DFT results

## Y3Zn2Al (space group C2/m)
HSE06 results
volume: 23.3 Å3/atom

## CaAgAs (space group F-43m)
GGA-PBEsol results
E_f: -0.60 eV/atom

## Na2Pd3O4 (space group Immm)
MACE-MPA-0 (machine-learned potential) results
volume: 12.6 Å3/atom

## SrMg2H6 (space group P4/mmm)
RPA@r²SCAN results
E_f: -0.42 eV/atom